compound & case & theory & remark & isotropic Al-27 hyperfine coupling of the atom with the most spin (charge state 0) [MHz] \\
\hline
an Al dangling bond (backed by three N) near the interface of Si3N4 on the polar faces of Al0.25Ga0.75N & 0.7 Å into the Al0.25Ga0.75N from interface 1, the metal face, (0001), of Al0.25Ga0.75N against Si3N4 & HSE06 & one site in one model; this method missed its lab check & 624.6 \\